DFT results

- NbMoGe₄ (No. 123): GGA-PBE E_form -0.20 eV per atom
- Sr₂TeO (No. 123): GGA-PBEsol Debye temperature ΘD from the average sound velocity 272.1 K
- Sc₂InN₃ (No. 139), ε_[001] = +1.2%, uniaxial: PBEsol on HSE06 bands + spin-orbit coupling (remark: doubtful) hole mobility at 300 K averaged over x, y and z 152.8 cm²/Vs, mean hole mobility transverse to the applied stress at 300 K 228.7 cm²/Vs
- luzonite-type In₀.₂₅Ga₀.₇₅P (No. 215): PET-OMAD-S (machine-learned potential) bulk modulus B 75 GPa